amorphous In-Ga-Zn-O (In:Ga:Zn = 2:1:3), O atom (of those within 4 Å) whose 1s level changes most at an O vacancy (charge +2)
functional: LAK with a full core hole on r2SCAN geometries
remark: such values missed their lab check; a learned potential made the glass; some sites include a lasting rearrangement of the glass
SD (1σ) of the shift in O K-edge XANES centroid energy over 30 sites: 0.28 eV
first-moment (centroid) shift ΔE of the O K-edge absorption versus the same atom in the defect-free host, mean for the 3 sites coordinated to 3 In and 1 Zn: -0.27 eV
ΔE_centroid(O K-edge), defect minus pristine at the same atom, mean of 5 sites bonded to 1 In, 1 Ga and 2 Zn: -0.08 eV
first-moment (centroid) shift ΔE of the O K-edge absorption versus the same atom in the defect-free host, mean for the 7 sites coordinated to 1 In and 3 Zn: 0.05 eV

amorphous In-Zn mixed oxide with a molar In-to-Zn ratio of 1:5, O atom (of those within 4 Å) whose 1s level changes most at an O vacancy (charge +2)
functional: LAK with a full core hole on r2SCAN geometries
remark: such values missed their lab check; a learned potential made the glass; some sites aren't minima in HSE06; some sites include a lasting rearrangement of the glass
SD (1σ) of the shift in O K-edge XANES centroid energy over 25 sites: 0.26 eV
first-moment (centroid) shift ΔE of the O K-edge absorption versus the same atom in the defect-free host, mean for the 3 sites coordinated to 2 In and 2 Zn: -0.22 eV
first-moment (centroid) shift ΔE of the O K-edge absorption versus the same atom in the defect-free host, mean for the 11 sites coordinated to 1 In and 3 Zn: -0.08 eV
mean change in the first moment of the O K-edge absorption spectrum of each atom on introducing the defect, over the 9 O atoms bonded to 4 Zn: -0.09 eV

amorphous In-Ga-Zn-O (In:Ga:Zn = 2:1:1), O atom (of those within 4 Å) whose 1s level changes most at an O vacancy (charge 0)
functional: r2SCAN with half a core hole
remark: such values missed their lab check; a learned potential made the glass; some sites may ionize in a larger cell; some sites include a lasting rearrangement of the glass
SD (1σ) of the shift in O K-edge XANES centroid energy over 33 sites: 0.22 eV
first-moment (centroid) shift ΔE of the O K-edge absorption versus the same atom in the defect-free host, mean for the 4 sites coordinated to 2 In and 1 Ga: 0.08 eV
ΔE_centroid(O K-edge), defect minus pristine at the same atom, mean of 6 sites bonded to 2 In, 1 Ga and 1 Zn: -0.21 eV
mean change in the first moment of the O K-edge absorption spectrum of each atom on introducing the defect, over the 3 O atoms bonded to 3 In: -0.07 eV
first-moment (centroid) shift ΔE of the O K-edge absorption versus the same atom in the defect-free host, mean for the 3 sites coordinated to 3 In and 1 Zn: -0.33 eV